{"compound": "vanadium(II) fluoride (VF2)", "space_group": "No. 62", "method": "r²SCAN", "shear modulus G [GPa]": 23, "modulus of elasticity [GPa]": 59}